{"compound": "reaction in water with reactants H3PO4 and Si(OH)3(OSiF3) and products SiF3(OP(O)(OH)2) and Si(OH)4", "system": "in pure water, 1 M undissociated molecules, continuum solvation only", "method": "PBE0-D3(BJ)/SMD//B3LYP-D4", "remark": "checked against only a few measurements", "ΔrG(25 °C) [kJ mol⁻¹]": 23.8}